Calculated properties

- N at a subsurface interstitial site of Cu(111), 5.9 N/nm² adlayer (3 per cell), weakest-bound atom placed in its most stable position at most 2.15 Å beneath the surface, all others adsorbed: RPBE on rescaled rev-vdW-DF2 geometries (remark: the same calculation in rev-vdW-DF2 missed its lab check on pure metals; this atom moved to a lower site on the surface, so it may no longer be the most weakly bound; metastable, as a structure with a displaced host atom lies lower; reference state: metastable, as a structure with two adatoms bonded lies lower) energy relative to the adsorbed state N* 0.50 eV